| Formula | Symmetry | System | Theory | Remark | Result |
|---|---|---|---|---|---|
| Cu | Fm-3m | freestanding 3.1 nm (111) film, 15 atomic layers, with 9 F atoms/nm² adsorbed in an ordered layer on the top face | RPBE on rescaled r2SCAN geometries | - | density of states at the Fermi energy per conductor atom 0.322 states/(eV atom) |
| InGaZnO4 in the amorphous state | - | O atom (bonded to 2 In and 1 Ga; 2.60 Å from the defect) at an O vacancy holding one H (charge -1; as H on metal; the missing O was bonded to 3 In and 1 Zn; nearest metals In at 2.1 Å, Zn at 2.3 Å, In at 2.5 Å, In at 2.8 Å and Ga at 3.0 Å) | LAK on r2SCAN geometries | such values missed their lab check; a learned potential made the glass; it may ionize in a larger cell; metals trap two of the electrons, and in HSE06 such forms are almost never as stable as charge +1; includes a lasting rearrangement of the glass | ¹⁷O C_Q 5.74 MHz |
| surface dissociation step CHOH* + * → HCO* + H* on Al/Ir-terminated IrAl(110) | - | - | r2SCAN+rVV10//rev-vdW-DF2 | the same calculation in rev-vdW-DF2 missed its lab check | intrinsic activation energy of the surface step, from the adsorbed reactant 0.46 eV |
| diamond cubic Si | Fd-3m | single vacancy complexed with the Li interstitial (V(Si)–Li(i)), net spin 3 μB at charge 0 and 2 μB at charge -1 | r2SCAN meta-GGA | the spin is unsure; such values missed their lab check | reorganisation energy λ for q = 0, starting at the q = -1 equilibrium geometry 0.13 eV; Huang–Rhys factor on the q = 0 potential energy surface, starting from the q = -1 structure 6.7; effective harmonic phonon energy of the q = 0 potential energy curve in the 0/-1 configuration coordinate diagram 20 meV; reorganisation energy λ for q = -1, starting at the q = 0 equilibrium geometry 0.08 eV; Huang–Rhys factor on the q = -1 potential energy surface, starting from the q = 0 structure 3.7; effective harmonic phonon energy of the q = -1 potential energy curve in the 0/-1 configuration coordinate diagram 22 meV |
| reaction H2O2 + In(OH)2(OGa(OH)2(H2O))(H2O) → Ga(OH)2(OOH)(H2O) + In(OH)3(H2O) in water | - | undissociated molecules at 1 mol/L in pure water, no explicit solvent | PBE0-D3(BJ)/SMD//B3LYP-D4 | checked against only a few measurements | Δ_rG(25 °C) 49.1 kJ mol⁻¹ |
| amorphous Al2O3 with 7.2 OH per nm² | - | reaction EtOH → OEt* + H* (by O-H scission; EtOH = ethanol), 1.11 nm² cell | optB88-vdW//r2SCAN+rVV10 | r2SCAN+rVV10 missed its lab check on barriers; one patch of a glass that a learned potential made; the slab has a lower form | reaction barrier from the adsorbed state 0.55 eV; apparent activation energy relative to the separated reactants -0.62 eV |
| 4-atom Cu nanocluster on the (101) face of α-cristobalite SiO2 carrying 2.4 Me3SiO groups/nm² and 2.4 OH groups/nm² | - | lowest form found, unreacted with the surface | r2SCAN+rVV10 | this method missed its lab check; may include a change of the surface itself; an atom lies within the surface | energy per metal atom referenced to the bulk phase of the metal 1.94 eV; average energy per atom needed to remove all atoms of the cluster from the surface to vacuum as free atoms 2.20 eV; splitting energy into 2-atom + 2-atom adsorbed clusters 0.87 eV |
| bare Ru(0001) | - | reaction HfCp(NMe2)3 → C11H22HfN3* + H* (by C-H scission; HfCp(NMe2)3 = (cyclopentadienyl)tris(dimethylamido)hafnium) at a full inhibitor layer of diethyl sulfide (bound by Et2S → C2H5S* + C2H5*; 2.5 per nm²), 1.57 nm² cell | rev-vdW-DF2//r2SCAN+rVV10 | not checked against measurements; an unconfirmed saddle; the inhibitors move aside, over an unknown barrier | apparent activation energy relative to the separated reactants 0.56 eV; reaction barrier from the adsorbed state 1.33 eV; increase in TS energy caused by the inhibitor, relative to the uninhibited surface, each at its best site 2.89 eV |
| amorphous gallium-zinc oxide (1:2 Ga:Zn) | - | O atom (of a hydroxyl; neighbours Zn at 1.97 Å (which has 4 O), Zn at 2.01 Å (5 O), Zn at 2.05 Å (4 O); H at 0.980 Å; 0.98 Å from the defect) at interstitial H (charge +1; as a hydroxyl; nearest metals Zn at 2.3 Å, Zn at 2.4 Å, Ga at 2.5 Å, Zn at 2.5 Å and Zn at 2.6 Å) | r2SCAN meta-GGA | not checked against measurements; a learned potential made the glass; without the cell's charged background, about 0.2 eV higher per unit of positive charge; with the core hole its sign may differ | initial-state O 1s core-level binding energy shift relative to the O average in the defect-free film 1.16 eV; initial-state chemical shift of the O 1s XPS binding energy from the same atom's defect-free value 1.81 eV |
| Mg+Hf co-substituted GaN in the zinc blende structure (cation site fractions: Mg 16.7%, Hf 16.7%) | - | stress-free, one quasi-random Ga32Mg8Hf8N48 cell | DFT (PBEsol) | not checked against measurements | a 4.603 Å |
| gas-phase dissociation Ir(acac)3 → Ir(acac)2 + acac | - | acac: acetylacetonato | PBE0-D3(BJ)//ωB97X-D3(BJ) | not checked against measurements | bond strength (BDE, 0 K) 3.27 eV |
| pristine Mo(110) | - | reaction benzotriazole → C6H4N3* + H* (by N-H scission), 1.12 nm² cell | r2SCAN+rVV10 | - | transition-state Bader charge of the reacting H atom 0.07 e |